| Compound | Method | Shortest bond from adsorbate Al to surface Ta [Å] | Shortest bond from adsorbate Al to surface Al [Å] | Shortest bond from adsorbate Cl to surface Al [Å] | Longest Al-Cl bond length within the adsorbate [Å] |
|---|---|---|---|---|---|
| AlCl3 adsorbed on the (110) facet of Al3Ta with Al as the terminating layer | rev-vdW-DF2 | 2.74 | 2.96 | 2.39 | 2.34 |